DFT results

[r2SCAN meta-GGA] Ag1 Cu6 Ni1 (Pmm2): formation energy = 0.09 eV/atom
[DFT-LDA] CdGeBi2 (I-42d) (remark: doubtful: it includes the strain energy of another functional's geometry): formation energy = 0.24 eV/atom
[r2SCAN+D3(BJ)] At1 Cl3 Si1 (Pmn2_1): formation energy = -1.21 eV/atom
[rev-vdW-DF2] SnSi9C2 (P3m1): formation energy = 0.63 eV/atom
[DFT (PBEsol)] Ag1 Mo1 Ni1 Rh1 (P4mm): formation energy = 0.21 eV/atom
[r2SCAN meta-GGA] Mg2Pt9Au (P4/mmm): formation energy = -0.41 eV/atom
[PET-OMat-S (machine-learned potential)] Mg1 Sc4 Se8 Zn1 (F-43m): formation energy = -1.49 eV/atom
[WC] A15 V3Sn (remark: doubtful: it includes the strain energy of another functional's geometry): formation energy = -0.08 eV/atom [measured: formation enthalpy -66.9 kJ/mol (cubic, 298 K)]
[vdW-DF2] Cu1 Ge4 Lu2 Rh1 (Amm2) (remark: doubtful: it includes the strain energy of another functional's geometry): formation energy = -0.24 eV/atom
[r2SCAN meta-GGA] Ag1 Al2 Cu1 S2 Te2 (C2), P1 chemical order, 50% hetero-pairs: formation energy = -0.62 eV/atom
[DFT-LDA] Ag5 Pt2 (I4/mmm) (remark: doubtful: it includes the strain energy of another functional's geometry): formation energy = 0.03 eV/atom
[MACE-MPA-0+D3(BJ) (machine-learned potential)] Cu2Sb2O2SSe (P4mm): formation energy = -0.74 eV/atom
[BEEF-vdW] Hf2 Pt1 W1 (P4/mmm): formation energy = -0.53 eV/atom
[DFT (PBEsol)] LuScSi (I4/mmm): formation energy = -0.65 eV/atom
[PET-OMat-S (machine-learned potential)] Ag2 Co1 Ga1 Sc4 (R-3m): formation energy = -0.37 eV/atom
[r2SCAN meta-GGA] Co8 Mn4 Si1 Sn3 (R-3m): formation energy = -0.22 eV/atom
[MACE-MPA-0 (machine-learned potential)] Co6 Fe5 Ga1 (Immm): formation energy = -0.11 eV/atom
[MS1] Se2 Y3 (R-3m): formation energy = -1.49 eV/atom
[r2SCAN meta-GGA] Ag3BiTe4 (C2/m): formation energy = -0.10 eV/atom
[DFT (PBEsol)] I1 Mg1 O6 Tl1 (P312) (remark: doubtful: two programs disagree under PBEsol): formation energy = -1.11 eV/atom
[DFT-LDA] Fe2 Nb3 W1 (P4/mmm), FM state (remark: doubtful: it includes the strain energy of another functional's geometry): formation energy = 0.00 eV/atom
[MACE-MPA-0 (machine-learned potential)] In6 N2 P3 Sb1 (Pm): formation energy = 0.01 eV/atom
[r2SCAN+rVV10] I4 Mg1 V1 (P2/m) (remark: doubtful: it includes the strain energy of another functional's geometry): formation energy = -1.29 eV/atom
[MACE-MPA-0 (machine-learned potential)] Ni4 Sc3 Zn2 (C2/m): formation energy = -0.43 eV/atom
[DFT (PBEsol)] Cl1 Ho1 O4 Sb2 (P4/mmm): formation energy = -2.09 eV/atom
[DFT-LDA] Hf1 Pb1 S3 (R-3) (remark: doubtful: it includes the strain energy of another functional's geometry): formation energy = -1.22 eV/atom
[SevenNet-0 (machine-learned potential)] Cd3 Hg1 S5 Zn1 (R3m): formation energy = -0.55 eV/atom
[rVV10] Co1 Se5 Ta1 (Cmcm): formation energy = -0.41 eV/atom
[DFT-LDA] N1 Ta1 Ti1 (P4/nmm) (remark: doubtful: it includes the strain energy of another functional's geometry): formation energy = -1.04 eV/atom
[DFT-LDA] S1 Sc3 Zn1 (Cmcm) (remark: doubtful: it includes the strain energy of another functional's geometry): formation energy = -1.05 eV/atom
[HSE06+D3(BJ)] C13H10N4O5 (C2) (remark: doubtful: it includes the strain energy of another functional's geometry): formation energy = -0.14 eV/atom
[MACE-MPA-0 (machine-learned potential)] Cd3 Mg1 O4 (Cmmm): formation energy = -1.52 eV/atom